Within r²SCAN+rVV10, the band of the bend of SiH bonded to three Si (2 modes per cell) at the reacting site after the step PH3(g) → PH2* + H* (at the two atoms of one dimer (bare Si and bare Si)) on clean Si(001)-(2×1) surface (lateral cell size 2.4 nm²) (remark: the product may have lower forms) is found to have a minimum harmonic wavenumber among the band's modes of 614 cm^-1 and a harmonic wavenumber of the highest mode in the band of 623 cm^-1.

Within r²SCAN+rVV10, the band of the rock of CH3 bonded to N (the higher in wavenumber of 2 such; 3 modes per cell) at the reacting site before the step O-H* + O-Hf(NEtMe)3* → (O)2Hf(NEtMe)2* + HNEtMe (earlier: Hf(NEtMe)4 binds at O-H and loses NEtMe as HNEtMe) on amorphous SiO2 surface carrying 4.1 × 10¹⁴ OH/cm² (lateral cell size 1.5 nm²) (remark: such values missed their lab check in r2SCAN+rVV10; one small patch, and a learned potential made the glass) is found to have a minimum harmonic wavenumber among the band's modes of 1224 cm^-1, a harmonic wavenumber of the highest mode in the band of 1251 cm^-1, an ω_harm for an E-field along the surface normal of 1235 cm^-1 and an infrared absorption wavenumber (harmonic approx., in-plane field) of 1241 cm^-1.